[DFT (r2SCAN)] Ti4AlSnN2 in P-6m2: mean Bader basin volume (Ti) = 10.2 Å³, mean Bader basin volume (Al) = 21.5 Å³, mean Bader basin volume (Sn) = 24.0 Å³, mean Bader basin volume (N) = 11.6 Å³
[DFT (r2SCAN)] K2BaCr2O8 in R-3m: mean Bader basin volume (K) = 18.2 Å³, mean Bader basin volume (Ba) = 23.7 Å³, mean Bader basin volume (Cr) = 7.0 Å³, mean Bader basin volume (O) = 16.0 Å³
[r2SCAN+rVV10] KCaInSe3 in Cmcm: mean Bader basin volume (K) = 22.6 Å³, mean Bader basin volume (Ca) = 13.9 Å³, mean Bader basin volume (In) = 19.9 Å³, mean Bader basin volume (Se) = 40.5 Å³
[DFT (r2SCAN)] YNi3CuAl in P2/m: mean Bader basin volume (Y) = 14.6 Å³, mean Bader basin volume (Ni) = 15.6 Å³, mean Bader basin volume (Cu) = 15.7 Å³, mean Bader basin volume (Al) = 7.6 Å³
[r2SCAN+rVV10] Cs3Rb4KCl8 in R-3m: mean Bader basin volume (Cs) = 38.8 Å³, mean Bader basin volume (Rb) = 29.1 Å³, mean Bader basin volume (K) = 23.7 Å³, mean Bader basin volume (Cl) = 39.9 Å³
[DFT (r2SCAN)] Y5FeAg2 in Pbam: mean Bader basin volume (Y) = 19.6 Å³, mean Bader basin volume (Fe) = 35.0 Å³, mean Bader basin volume (Ag) = 35.6 Å³
[DFT (r2SCAN)] HfCo4Rh in F-43m: mean Bader basin volume (Hf) = 12.4 Å³, mean Bader basin volume (Co) = 11.7 Å³, mean Bader basin volume (Rh) = 17.3 Å³
[DFT (r2SCAN)] Zr10GeSb6 in P-31m: mean Bader basin volume (Zr) = 16.9 Å³, mean Bader basin volume (Ge) = 24.1 Å³, mean Bader basin volume (Sb) = 29.6 Å³
[r2SCAN+rVV10] MgZrCl6 in P-31c: mean Bader basin volume (Mg) = 5.4 Å³, mean Bader basin volume (Zr) = 11.6 Å³, mean Bader basin volume (Cl) = 30.9 Å³
[r2SCAN+rVV10] Ba2PtGa in R3m: mean Bader basin volume (Ba) = 46.7 Å³, mean Bader basin volume (Pt) = 32.4 Å³, mean Bader basin volume (Ga) = 23.5 Å³
[r2SCAN+rVV10] Bi3B5O12 in Pnma: mean Bader basin volume (Bi) = 18.7 Å³, mean Bader basin volume (B) = 1.4 Å³, mean Bader basin volume (O) = 14.1 Å³
[DFT (r2SCAN)] LaSc2 in P-3m1: mean Bader basin volume (La) = 35.3 Å³, mean Bader basin volume (Sc) = 23.1 Å³
[r2SCAN+rVV10] C4H6N6O6 in P-1: mean Bader basin volume (C) = 7.5 Å³, mean Bader basin volume (H) = 1.9 Å³, mean Bader basin volume (O) = 15.9 Å³, mean Bader basin volume (N) = 10.6 Å³
[DFT (r2SCAN)] TaAs in I41md: mean Bader basin volume (Ta) = 15.1 Å³, mean Bader basin volume (As) = 19.6 Å³
[DFT (r2SCAN)] NbSiO4 in I41/amd: mean Bader basin volume (Nb) = 10.0 Å³, mean Bader basin volume (Si) = 2.8 Å³, mean Bader basin volume (O) = 12.8 Å³
[DFT (r2SCAN)] SrCu2BSe4 in I-42m: mean Bader basin volume (Sr) = 18.2 Å³, mean Bader basin volume (Cu) = 15.3 Å³, mean Bader basin volume (B) = 6.4 Å³, mean Bader basin volume (Se) = 26.9 Å³